Computed values

crystal; space group; system; method; mean atomic volume [Å3/atom]
O4 Ti1 W1; I-4m2, no. 119; at 5 GPa; PBEsol; 10.5
Bi2 Se3 Te3 Y2; Cm, no. 8; biaxial ε∥ = -3%, (100) plane; PBE+D3(BJ); 29.3
YLuTa2O8; P2; -1.2% biaxial strain in the (010) plane; PBEsol; 11.8
Cd1 Co2 Fe1; P4/mmm, no. 123; -; PBEsol; 12.7
Al2 O6 Sr1 Zr1; P4/mmm, no. 123; -; PBEsol; 10.0
InGaSeTe; R3m; -; PBE+D3(BJ); 29.6
C5 Si3 W2; R3m, no. 160; ε_[0001] = +2%, uniaxial; PET-OMAD-S (machine-learned potential); 11.3
Ge3 Nb5; I4/mcm, no. 140; biaxial ε∥ = +2%, (001) plane; PBE; 17.4
TaW2Mo3N6; P3m1; -; PBE; 12.1
Zr3P2S3; P-62m; -1.5% uniaxial strain along [0001]; PET-OMAD-S (machine-learned potential); 18.9
Cd1 Cs1 F2 I1; Pmmm, no. 47; -; PET-OMat-S (machine-learned potential); 27.9
NbWO4; Cmmm; +0.8% biaxial strain in the (001) plane; PBE; 11.8
Hf2 Nb1 O6; P-3m1, no. 164; -; SevenNet-l3i5 (machine-learned potential); 10.8
Si2 Ti1 W1; Pmc2₁, no. 26; ε_[001] = +2%, uniaxial; PBEsol; 14.2
Cu2 Ga1 O4 Sc1; P-3m1, no. 164; -; PBEsol; 11.8
Cu1 Rh1; P-6m2, no. 187; -; PBE; 13.3
Nb1 Pb1 S2; P6₃/mmc, no. 194; -; PBEsol; 21.3
O6 Pb1 Sr1 Ti2; Fm-3m, no. 225; ε_[001] = -2%, uniaxial; PBEsol; 11.9
CuAu-ordered Ga2PAs; P-4m2; -; PBE; 22.2
Al6 N5 P1; P3m1, no. 156; -; SevenNet-0 (machine-learned potential); 11.8
ZrCu; Pm-3m; -; PET-OMat-S (machine-learned potential); 17.4
CoNiB2; P4/mmm; -; AM05; 7.6
Al1 In1 N5 Y3; Cm, no. 8; -; PBE; 14.1
MnTe₂ (manganese ditelluride); Pa-3, no. 205; -; PBEsol; 23.2